Computed values

Within PBEsol, Ag2InGaS4 (P-3m1) is found to have a bulk elastic modulus of 66 GPa.

Pb2GeMgTe4 (Cmmm) was studied in PET-OMat-S (machine-learned potential), where its bulk elastic modulus equals 42 GPa.

Within rVV10, Mo4TiSSe9 (P3m1) is found to have a bulk elastic modulus of 46 GPa.

Sb₄N₆O (Pnnm) was studied in SevenNet-0 (machine-learned potential), where its bulk elastic modulus equals 49 GPa.

Within r²SCAN, Sc₄AuAg₂Cd (R3̄m) is found to have a bulk elastic modulus of 90 GPa.

Within r²SCAN, AgScS₂ (P3m1) is found to have a bulk elastic modulus of 74 GPa.

Within r²SCAN, PdCu (Pmmn) is found to have a bulk elastic modulus of 172 GPa.

Rb₂MgHgF₆ (Fm3̄m) was studied in r²SCAN, where its bulk elastic modulus equals 69 GPa.

Within PET-OMat-S (machine-learned potential), Ti₄Al₂Sn₅Ge (Cm) is found to have a bulk elastic modulus of 87 GPa.

Pb₂GeI₆ (R3̄m) was studied in r2SCAN+rVV10, where its bulk elastic modulus equals 15 GPa.

Ti₄NiAu₃ (P4/mmm) was studied in MACE-MPA-0 (machine-learned potential), where its bulk elastic modulus equals 131 GPa.

ErAuAg₄ (F4̄3m) was studied in PET-OMat-S (machine-learned potential) (remark: not the ground state), where its bulk elastic modulus equals 83 GPa.